{"formula": "elementary step Ru(C6H6)(chd)(ads) → Ru(cyclo[CCHCHCHCHCH])(chd)(ads) + H(ads) on CO-precovered Ru(10-15) (5.9 CO per nm²)", "case": "1.69 nm² cell, chd: 1,3-cyclohexadiene", "xc": "harmonic transition-state theory on optB88-vdW//rev-vdW-DF2", "remark": "the same calculation in rev-vdW-DF2 missed its lab check on clean surfaces' barriers; an adsorbate's ring lies on the surface, and has nearly left its metal; may be too fast, as any rise to the separated fragments isn't counted", "log10 of the forward rate constant in s⁻¹ (200 °C)": 7.3, "log10 of the forward rate constant in s⁻¹ (300 °C)": 8.4, "log10 of the forward rate constant in s⁻¹ (400 °C)": 9.1}
{"formula": "HCOOH* → CHOH* + O* on Ir(111) at a MeCp precoverage of 1.9 nm⁻²", "case": "1.61 nm² cell", "xc": "harmonic transition-state theory on optB88-vdW//rev-vdW-DF2", "remark": "the same calculation in rev-vdW-DF2 missed its lab check on clean surfaces' barriers", "log10 of the forward rate constant in s⁻¹ (200 °C)": 4.1, "log10 of the forward rate constant in s⁻¹ (300 °C)": 5.4, "log10 of the forward rate constant in s⁻¹ (400 °C)": 6.4, "log10 of the backward rate constant in s⁻¹ (300 °C, per site at unit coverages)": 7.2}
{"formula": "CH3CH2I* → CH2CH2I* + H* on Mo(110) precovered with 2.9 (CH3)3CN/nm²", "case": "1.75 nm² cell", "xc": "harmonic transition-state theory on rev-vdW-DF2", "remark": "this method missed its lab check on clean surfaces' barriers; the barrier may be too high, as the path starts above the reactants' lowest state; the path may rise further; only an estimate, as no saddle converged; further bonds break past the saddle", "log10 of the forward rate constant in s⁻¹ (200 °C)": 4.5, "log10 of the forward rate constant in s⁻¹ (300 °C)": 5.8, "log10 of the forward rate constant in s⁻¹ (400 °C)": 6.7}
{"formula": "reaction N2H4* → 2 NH2* on Rh(111) precovered with 2.5 Me-amd per nm²", "case": "1.57 nm² cell, Me-amd: N,N'-dimethylacetamidinate", "xc": "harmonic transition-state theory on optB88-vdW//rev-vdW-DF2", "remark": "the same calculation in rev-vdW-DF2 missed its lab check on clean surfaces' barriers", "log10 of the forward rate constant in s⁻¹ (200 °C)": 7.7, "log10 of the forward rate constant in s⁻¹ (300 °C)": 8.6, "log10 of the forward rate constant in s⁻¹ (400 °C)": 9.2, "log10 of the backward rate constant in s⁻¹ (300 °C, per site at unit coverages)": -3.2}